Within DFT (r2SCAN), a Ti(In) center in wurtzite InAs in P6₃mc (1 out of 18) (remark: doubtful: the moment doesn't fit the electron count, so bands are partly filled on this k-mesh) is found to have a net spin moment of the cell of 0.750 μB and a largest spin moment on one atom of 0.663 μB.
Within PET-OMat-S (machine-learned potential), MgHfPt₂Bi₂ in I-42d is found to have a shear modulus (Hill average) of 39.27 GPa, a Young's modulus (Hill average) of 103.2 GPa, an elastic constant C11 of 139.6 GPa, an elastic constant C12 of 68.75 GPa, an elastic constant C13 of 67.55 GPa and an elastic constant C33 of 144.3 GPa.
HfZr₂S₂TeSe₃ in Cm was studied in TM (remark: doubtful: it includes the strain energy of another functional's geometry), where its energy of formation equals -1.39 eV/atom.
a BaPd₂Au(11-20) slab in R-3m (11.6 Å slab) was studied in LDA (VWN), where its density of states within about 0.2 eV of the Fermi level equals 0.408 states/eV per atom.
Within DFT-PBEsol, ZrPt₂Si₂ in Fmmm (remark: doubtful: the cells may differ in a second way, such as a distortion that only some of them made, so their differences needn't come from the stated change) is found to have a density of states within about 0.4 eV of the Fermi level of 0.561 states/eV per atom.
Within DFT (LDA), a Cs₃BP₂(110) slab in C2/c (19.8 Å slab) (remark: doubtful: it includes the strain energy of another functional's geometry) is found to have a surface energy of 0.28 J/m2.
a Hf₂Mo₃Si₄(010) slab in P2₁/c (13.4 Å slab) was studied in HSEsol, where its work function equals 3.80 eV.
Within BEEF-vdW, Pt₂BiSbSe₂ in Pm is found to have an energy of mixing from PtSbSe and PtBiSe in the Pmn21 structure of 0.365 meV/atom.
Within MACE-MPA-0+D3(BJ) (machine-learned potential), a neutral V(Se) center in AgAlSe₂ in R-3m (pure-element reservoirs, 28-atom supercell) is found to have a defect formation energy of 2.22 eV.
Within HSE12, NiAs-type NiPo is found to have a density of states within about 0.4 eV of the Fermi level of 0.381 states/eV per atom.
The (110) surface of V5RhPt4 in P4/mmm (5.7 Å film) was studied in HSE12s, where its work function equals 4.63 eV.
A film with its surfaces parallel to the (100) planes of PdPb₂ (≈14 Å thick, Pb → Sn substitution at the outermost Pb sites) was studied in TM (remark: doubtful), where its density of states within about 0.2 eV of the Fermi level equals 0.578 states/eV per atom.